the protonolysis reaction AlH(CH3)2(g) + HCOOH(g) → Al(HCOO)(CH3)2(g) + H2(g) was studied in ωB97M-V//ωB97X-D3(BJ), where its κ_Eck at 100 °C for the highest-lying TS equals 1, its κ_Eck at 200 °C for the highest-lying TS equals 1, its κ_Eck at 300 °C for the highest-lying TS equals 1 and its κ_Eck at 400 °C for the highest-lying TS equals 1.
Within ωB97M-V//ωB97X-D3(BJ), the gas-phase reaction CoCp(CO)2 + Si(OH)(NH2)3 → Co(OSi(NH2)3)(CO)2 + CpH (second reactant: a molecular model of a silanol on nitride; surface modeled: silicon nitride) (remark: another of the model's groups binds in the highest saddle, which may lie too low) is found to have a triplet-path quantum tunneling correction factor (Eckart method, highest TS, T = 100 °C) of 1.7, a triplet-path quantum tunneling correction factor (Eckart method, highest TS, T = 200 °C) of 1.4, a triplet-path quantum tunneling correction factor (Eckart method, highest TS, T = 300 °C) of 1.3 and a triplet-path quantum tunneling correction factor (Eckart method, highest TS, T = 400 °C) of 1.2.
the gas-phase abstraction AlH(CH3)2 + CH3 → Al(CH3)2 + CH4 was studied in ωB97M-V//ωB97X-D3(BJ), where its κ_Eck at 100 °C for the highest-lying TS equals 2.3, its κ_Eck at 200 °C for the highest-lying TS equals 1.7, its κ_Eck at 300 °C for the highest-lying TS equals 1.4 and its κ_Eck at 400 °C for the highest-lying TS equals 1.3.
Within ωB97M-V//ωB97X-D3(BJ), the gas-phase reaction Si(CH3)3(OCH3) + SiH(OSiH3)3 → Si(CH3)3(Si(OSiH3)3) + CH3OH (second reactant: a molecular model of a hydride; surface modeled: silica) is found to have a κ_Eck at 100 °C for the highest-lying TS of 1, a κ_Eck at 200 °C for the highest-lying TS of 1, a κ_Eck at 300 °C for the highest-lying TS of 1 and a κ_Eck at 400 °C for the highest-lying TS of 1.